First-principles data

Calculations on the (101) surface of MnAu2 (I4/mmm) (ending in Au over Mn) with r2SCAN yield a γ_surf of 1.45 J m-2.

Calculations on the (010) surface of BaSn2S5 (Pccn) (ending in half a plane of BaS over S) with r2SCAN+rVV10 yield a γ_surf of 0.62 J m-2.

Calculations on a (010)-oriented surface of α-Ga4GeO8 (C2/m) (outermost layer Ga4GeO8, subsurface Ga4GeO8) with r2SCAN yield a γ_surf of 1.67 J m-2.

Calculations on a (1110)-oriented surface of ordered ZnSe0.2S0.8 (I-4m2) (outermost layer Zn5SeS4, subsurface Zn5SeS4) with r2SCAN yield a γ_surf of 0.51 J m-2.

Calculations on a (100)-oriented surface of LaOs4B4 (P42/n) (outermost layer B, subsurface B and Os) with r2SCAN yield a γ_surf of 2.42 J m-2.

Calculations on a (110)-oriented surface of beryllium metaphosphate (C2221) (outermost layer O, subsurface O, P, O and BePO) with r2SCAN yield a γ_surf of 0.68 J m-2.

With r2SCAN, we obtain for a (10-1)-oriented surface of CaBi2O4 (C2/m) (outermost layer O, subsurface O and Bi) a γ_surf of 0.42 J m-2.

With r2SCAN+rVV10, we obtain for a (001)-oriented surface of niobium tetrabromide (C2/m) (outermost layer 2 Br, subsurface Br) a γ_surf of 0.12 J m-2.

Calculations on a (001)-oriented surface of CrRh2Te4 (C2/m) (outermost layer Te, subsurface Rh) with r2SCAN yield a γ_surf of 0.83 J m-2.

With r2SCAN, we obtain for a (11-20)-oriented surface of Sr6YGa(BO3)6 (R-3) (outermost layer SrO, subsurface Sr) a γ_surf of 1.03 J m-2.

With r2SCAN, we obtain for a (010)-oriented surface of Sc8CoNi2 (C2/m) (outermost layer Sc8CoNi2, subsurface Sc8CoNi2) a γ_surf of 1.36 J m-2.

With r2SCAN, we obtain for a (20-1)-oriented surface of Sr2MgReO6 (C2/m) (outermost layer half a layer of Mg, subsurface SrO2) a γ_surf of 1.38 J m-2.

Calculations on a (010)-oriented surface of AgMoO2(PO4) (P21/c) (outermost layer Ag, subsurface O and AgO) with r2SCAN yield a γ_surf of 0.43 J m-2.

With r2SCAN, we obtain for the (001) surface of Cu2HgSiSe4 (I-42m) (ending in half a plane of Cu over 2 Se) a γ_surf of 0.29 J m-2.

With r2SCAN+rVV10, we obtain for a (100)-oriented surface of tellurium dioxide (P-1) (outermost layer TeO, subsurface O) a γ_surf of 0.49 J m-2.

Calculations on a (110)-oriented surface of Ag2BeSiTe4 (I-4) (outermost layer half a layer of AgBe, subsurface Te) with r2SCAN+rVV10 yield a γ_surf of 0.56 J m-2.

With r2SCAN, we obtain for a (110)-oriented surface of L21 SmCu2In (outermost layer SmCu2In, subsurface SmCu2In) a γ_surf of 1.28 J m-2.

Calculations on the (0001) surface of YNi3Al9 (R32) (ending in half a plane of Al over 3 Al and 3 Ni) with r2SCAN yield a γ_surf of 1.59 J m-2.

Calculations on a (10-10)-oriented surface of Ti2InC (P63/mmc) (outermost layer In (out of Ti2In), subsurface 2 Ti (out of Ti2In) and 2 C) with r2SCAN yield a γ_surf of 1.87 J m-2.

With r2SCAN, we obtain for a (21-34)-oriented surface of Y6SbO12 (R-3) (outermost layer YO3, subsurface Y4SbO6) a γ_surf of 1.23 J m-2.

With r2SCAN, we obtain for a (010)-oriented surface of YAlGeO5 (Pbam) (outermost layer 2 O, subsurface Y) a γ_surf of 1.86 J m-2.

Calculations on a (100)-oriented surface of CuNiO2 (C2/m) (outermost layer O, subsurface CuNi) with r2SCAN+U yield a γ_surf of 0.79 J m-2.

With r2SCAN, we obtain for the (110) surface of Cu2V2O7 (Fdd2) (ending in 3 O (out of CuVO4) over CuVO (out of CuVO4) and V) a γ_surf of 0.50 J m-2.

Calculations on the (100) surface of Sc2MgZr (P4/mmm) (ending in half a plane of MgZr over 2 Sc) with r2SCAN yield a γ_surf of 1.42 J m-2.